Simulation summary

We ran PBEsol on a neutral Zn interstitial in CdZn2Se3 in I-4m2 (30-atom cell, from the pure elements) and found that its formation energy is 2.19 eV.
We ran HSE06 on a neutral Fe antisite on the Co site in FeCo2S4 in I4_1/amd (pure-element reservoirs, 28-atom supercell) (remark: doubtful: it includes the strain energy of another functional's geometry) and found that its formation energy is 0.70 eV.
When a neutral Al vacancy (next to 6 Al, 3 Cu, 2 Ni and 3 Pt) in PtNiCuAl3 in P3m1 (36-atom cell, from the pure elements) is calculated with LDA (remark: doubtful: it includes the strain energy of another functional's geometry), the formation energy is 1.13 eV.
When a neutral Cd-site vacancy (site 1 of 2) in cadmium(II) oxide in Pmmn (Cd-rich limit, 24-atom supercell) is calculated with PET-OMat-S (machine-learned potential), the formation energy is 5.02 eV.
We ran vdW-DF3-opt1 on neutral H in an interstitial position in Hf4NbN4 in I4/m (pure-element reservoirs, 36-atom supercell) (remark: doubtful: it includes the strain energy of another functional's geometry) and found that its formation energy is -0.64 eV.
We ran PBEsol on a neutral Tc self-interstitial in Rb2TcF6 in P-3m1 (pure-element reservoirs, 27-atom supercell) and found that its formation energy is 1.70 eV.
We ran HSE06 on a neutral Nb-site vacancy in Ta3Nb2N5 in P-6m2 (pure-element reservoirs, 40-atom supercell) (remark: doubtful: it includes the strain energy of another functional's geometry) and found that its formation energy is 4.70 eV.
When a neutral Te-site vacancy (site 3 of 3) in Sc5AsTe5 in C2/m (pure-element reservoirs, 33-atom supercell) is calculated with PBEsol, the formation energy is 3.40 eV.